compound, space group, system, method, surface energy [J/m²]
CuFeHf2(110) slab, P4/mmm, 8.8 Å thick layer, PET-OMat-S (machine-learned potential), 1.5
Y3CBi(100) slab, P4/mbm, 3.4 Å thick layer, r2SCAN meta-GGA, 1.1